Simulation summary

formula	symmetry	system	functional	remark	quadrupole coupling eQVzz/h of ¹¹B [MHz]	net spin on the atom (in its Voronoi cell) [electrons]
BN	F-43m	vacancy of B next to interstitial H, charge +1, spin 3/2, about C3v symmetry, nucleus: B with 4 N at 1.53 to 1.57 Å, 1.53 Å from the atom with the most spin, mean of 3 alike	r2SCAN on HSE06 geometries	a state with opposed spins is lower; not HSE06's ground state	0.36	-0.007